Calculated properties

| formula | case | functional | remark | result |
|---|---|---|---|---|
| surface reaction CH$_{3}$CH$_{2}$OH_ads → CH$_{2}$CH$_{2}$OH_ads + H_ads on Ir(111) with 2.9 × 10¹⁴ cm⁻² of preadsorbed CH$_{2}$CHCH$_{2}$ | 1.03 nm² cell | RPBE//rev-vdW-DF2 | not checked against measurements | reaction energy (each species adsorbed separately) 0.84 eV |
| uncovered monoclinic HfO$_{2}$ ($\bar{1}$11) | etch step *HfBr + HBr(g) → *HfBr-Br + H (on 1 O), where Br is shared with Hf (HBr splitting its H-Br bond; once the site has reacted with 1 HBr), 1.31 nm² cell | ωB97M-V//r2SCAN+rVV10 | not checked against measurements; other bonds change too; the product isn't quite the equation's | reaction energy (from the separated reactants to the product) -1.08 eV |